First-principles data

- AlN (aluminium nitride), Hf-Ge pair (Hf_Al–Ge_Al), charge -1, spin 1/2, about Cs symmetry, nucleus: Al with 4 N at 1.87 to 1.90 Å, 3.01 Å from the atom with the most spin, mean of 2 alike: DD-PBE0 on HSE06 geometries (remark: the isotropic part lacks core polarization) isotropic hyperfine parameter a for ²⁷Al 4.91 MHz, ²⁷Al anisotropic hyperfine constant b (A∥ = a + 2b) 1.23 MHz
- adsorbed N atom on the (111) surface of Rh precovered with 1.3 CF3C(O)CHC(O)CF3 per nm², 1.57 nm² cell, hfac: hexafluoroacetylacetonate: rev-vdW-DF2 (remark: this method missed its lab check on clean surfaces) formation energy with NH3(g) and H2(g) as reference states 0.39 eV
- rutile germanium(IV) oxide, vacancy-Ga pair (V_O–Ga_Ge), charge 0, spin 1/2, about Cs symmetry, nucleus: O with 3 Ge at 1.85 to 1.94 Å, 3.32 Å from the atom with the most spin, mean of 2 alike: r2SCAN on HSE06 geometries (remark: this charge is never the stable one; in a test radical the isotropic part was over 25% off the all-electron value) ¹⁷O isotropic hyperfine coupling constant -19.8 MHz, ¹⁷O dipolar hyperfine coupling T (A∥ = a_iso + 2T) -3.38 MHz
- insertion reaction SiH2I2 + SiF2 → SiHF2SiHI2 in the gas phase: ωB97M-V//ωB97X-D3(BJ) Eckart tunneling coefficient of the highest-lying transition state at 100 °C 1.1, Eckart tunneling coefficient of the highest-lying transition state at 200 °C 1.1, Eckart tunneling coefficient of the highest-lying transition state at 300 °C 1.1, Eckart tunneling coefficient of the highest-lying transition state at 400 °C 1
- GaP (gallium monophosphide), Ir on the Ga site (Ir_Ga), net spin 0 μB at charge 0 and 1 μB at charge -1, in a metastable form at charge -1: r2SCAN (remark: the spin is unsure; such values missed their lab check) emission linewidth at 0 K for electron capture by the 0 charge state 0.12 eV, photoluminescence linewidth at 0 K for recombination of a valence-band hole with the defect in charge state -1 0.13 eV
- amorphous InGaO_x (In/Ga = 3/1), O atom (bonded to 4 In; 3.34 Å from the defect) at an O vacancy (charge +2; the missing O was bonded to 3 In and 1 Ga; nearest metals In at 2.1 Å, Ga at 2.4 Å, In at 2.5 Å, In at 2.7 Å and Ga at 3.3 Å): r2SCAN (remark: not checked against measurements; a learned potential made the glass; without the cell's charged background, about 0.2 eV higher per unit of positive charge; with the core hole its sign may differ) initial-state ΔBE(O 1s) vs. the O mean in the defect-free film -0.07 eV, O 1s binding energy shift in the initial-state approximation, relative to the same atom without the defect -0.23 eV
- Cr at the Mo(110)/bcc Ta(110) coincidence interface, one solute atom per 0.63 nm², matched at 9:8 surface cells, rotated by 19.5°, Ta strained by 1.1% and 1.1%: r2SCAN (remark: not checked against measurements; an idealized interface, with no sites tried inside the Ta; an atom of the conductor has entered the other material) ΔE_seg (free surface) for a solute moving from a bulk Mo substitutional site onto the Mo fracture surface, negative if bound -0.95 eV
- Pt2Si (diplatinum silicide) (I4/mmm, #139), free-standing (001) nanofilm (thickness 1.29 nm), 9 atomic layers, both faces Si-terminated, 300 K, current along [110]: PBEsol + non-self-consistent spin-orbit coupling on rescaled r2SCAN geometries (remark: not checked against measurements) G_ball/W (ΔEF = -0.2 eV) 7.33 G₀/nm, G_ball/W (ΔEF = -0.1 eV) 6.89 G₀/nm, G_ball/W (ΔEF = +0.1 eV) 6.55 G₀/nm, G_ball/W (ΔEF = +0.2 eV) 6.75 G₀/nm
- amorphous In-Ga-Zn oxide (In:Ga:Zn = 1:1:2), O atom (bonded to 2 Ga and 2 Zn at 1.91 to 2.05 Å), defect-free, quenched sample 7: r2SCAN with semicore states (remark: such values missed their lab check; a learned potential made the glass) NQCC C_Q for ¹⁷O -1.14 MHz
- In2O3 with an amorphous structure, In atom (neighbours O at 2.16, 2.18, 2.19, 2.25, 2.29 and 2.46 Å; H at 2.11 Å; nearest metal In at 3.15 Å; 2.11 Å from the defect) at interstitial H (charge -1; as H on metal; nearest metals In at 2.1 Å, In at 2.2 Å, In at 2.4 Å, In at 2.5 Å and In at 3.2 Å): r2SCAN ΔSCF (remark: not checked against measurements; a learned potential made the glass; usually not the lowest form at this charge; includes a lasting rearrangement of the glass; without the cell's charged background, about 0.2 eV higher per unit of positive charge) XPS chemical shift ΔEb of the In 3d level relative to its mean in the defect-free film 0.17 eV
- Si2H6* → SiH3SiH2* + H* on Si-terminated tetragonal WSi2(112) with 14.5 preadsorbed Si atoms/nm², 1.24 nm² cell: harmonic transition-state theory on r2SCAN+rVV10//rev-vdW-DF2 (remark: the same calculation in rev-vdW-DF2 missed its lab check on clean surfaces' barriers; the surface itself rearranges; the layer rearranges into a lower form than its reference; an adsorbed state may be short-lived; the search may have missed a lower arrangement of the layer) log₁₀ of the forward rate constant kf (s⁻¹) at 200 °C 8.0, log₁₀ of the forward rate constant kf (s⁻¹) at 300 °C 8.6, log₁₀ of the forward rate constant kf (s⁻¹) at 400 °C 9.1
- amorphous InGaO_x (In/Ga = 1/5), Ga atom (bonded to 6 O; 3.16 Å from the defect) at interstitial H (charge -1; as H on metal; nearest metals Ga at 1.5 Å, In at 2.2 Å, Ga at 2.7 Å, Ga at 3.1 Å and Ga at 3.2 Å): r2SCAN (remark: not checked against measurements; a learned potential made the glass; usually not the lowest form at this charge; without the cell's charged background, about 0.2 eV higher per unit of positive charge; with the core hole its sign may differ) initial-state ΔBE(Ga 1s) vs. the Ga mean in the defect-free film -0.26 eV, Ga 1s binding energy shift in the initial-state approximation, relative to the same atom without the defect 0.01 eV
- As vacancy near the Al2O3/cation-terminated In0.5Ga0.5As(001) interface, 4.9 Å into the In0.5Ga0.5As from interface 1, the upper cation-terminated (001) face of In0.5Ga0.5As against Al2O3, at a site bonded to 2 Ga + 2 In: HSE06 (remark: one site in one model; one charge is only metastable; includes a wider rearrangement of the stack; not converged with the cell's size; this method missed its lab check) (+2/+1) charge transition level above the a-Al2O3 VBM 1.83 eV, depth of the (+2/+1) defect level below the conduction band edge of amorphous Al2O3 3.61 eV, energy of the +1/0 transition level relative to the valence-band edge of In0.5Ga0.5As 0.84 eV, energy from the +1/0 defect transition level up to the In0.5Ga0.5As CBM -0.32 eV, (+1/0) charge transition level above the a-Al2O3 VBM 3.23 eV, depth of the (+1/0) defect level below the conduction band edge of amorphous Al2O3 2.21 eV
- H-segregated Ru(0001)/α-quartz SiO2(0001) coincidence interface, O-terminated, one solute atom per 0.82 nm², matched at 13:4 surface cells, rotated by 13.9°, SiO2 strained by -0.9% and -0.9%: r2SCAN (remark: not checked against measurements; an idealized interface, with no sites tried inside the SiO2; includes a shift of the silica, which depends on the coverage) solute binding energy at the most stable site relative to an interstitial site in bulk Ru, negative if bound -1.33 eV
- c-BN, Zn substitutional on B, charge -1: HSE06 (partly with r2SCAN force constants) + T-matrix (remark: not checked against measurements; the defect's scattering is probably a little low; a charged defect's resonance can depend on the cell's size) lowest resonance frequency of phonon scattering from scattering phase shifts, sharp and broad resonances alike 7.0 THz
- amorphous InGaO_x (In/Ga = 1/1), O atom (bonded to 2 In and 1 Ga; 1.54 Å from the defect) at interstitial H (charge -1; as a hydroxyl; nearest metals Ga at 2.4 Å, Ga at 2.6 Å, Ga at 2.6 Å, In at 2.7 Å and In at 3.4 Å): HSE06 on r2SCAN geometries (remark: such values missed their lab check; a learned potential made the glass; metals trap two of the electrons, and in HSE06 such forms are almost never as stable as charge +1) NQCC C_Q for ¹⁷O 3.55 MHz